Calculated properties

When Ba$_4$CrTiS$_8$ (Pmc2$_1$, orthorhombic) is calculated with r²SCAN (remark: the magnetic order is undecided), the magnetic moment is 0.14 μ_B/atom.
When Nb$_2$MnFeSi$_2$ (Pmc2$_1$, orthorhombic) is calculated with r²SCAN, the magnetic moment is 0.00 μ_B/atom.
When Ca$_2$MgMn$_2$(CN$_2$)$_5$ (C2/m, monoclinic) is calculated with r²SCANh, the magnetic moment is 0.00 μ_B/atom.
We ran r²SCAN on CsNaSc$_2$Ir$_{10}$Ge$_4$ (P4/mmm, tetragonal) and found that its magnetic moment is 0.00 μ_B/atom.